First-principles data

| Crystal | Symmetry | Theory | Result | experimental value |
|---|---|---|---|---|
| cubic Ca2 Pb1 | Fm-3m | DFT (PBE) | calculated smallest direct band-gap energy E_g,dir 0.73 eV | Ca2 Pb1 (PbCl2 type, Pnma): band gap = 0.46 eV |
| tetragonal Au4 Cs2 P1 Sb1 | I-4m2 | hybrid DFT (HSE06) | calculated smallest direct band-gap energy E_g,dir 2.09 eV; mass per unit volume 6.01 g/cm^3 | - |